First-principles data

## MoO$_2$Br$_2$* dissociation to MoO$_2$Br* + Br* on B/Mo(321) with 16.2 B atoms/nm², 1.11 nm² cell
harmonic transition-state theory on r2SCAN+rVV10//rev-vdW-DF2 results
remark: the same calculation in rev-vdW-DF2 missed its lab check on clean surfaces' barriers; the search may have missed a lower arrangement of the layer; may be too fast, as any rise to the separated fragments isn't counted
log₁₀ of the surface reaction probability per collision from the gas phase at 300 °C: 0.0

## HCOOH* → HCO* + OH* elementary step on ruthenium (0001) with 0.6 p-cymene molecules per square nanometre, 1.59 nm² cell, cymene: p-cymene
harmonic transition-state theory on r2SCAN+rVV10//rev-vdW-DF2 results
remark: the same calculation in rev-vdW-DF2 missed its lab check on clean surfaces' barriers; any barrier to entering the layer is left out
common logarithm of the reaction probability per surface collision from the gas phase at 300 °C, layer blocking not included: 0.0

## (CH3)2NNH2* dissociation to CH3N(CH2)NH2* + H* on CH2CHCH2/Rh(111) with 3.0 CH2CHCH2 species/nm², 1.01 nm² cell
harmonic transition-state theory on rev-vdW-DF2 results
remark: this method missed its lab check on clean surfaces' barriers; the barrier may be too high, as the path starts above the reactants' lowest state; the layer rearranges into a higher form than its reference, and a lower one may exist; any barrier to entering the layer is left out; may be too fast, as any rise to the separated fragments isn't counted
common logarithm of the reaction probability per surface collision from the gas phase at 300 °C, layer blocking not included: -4.3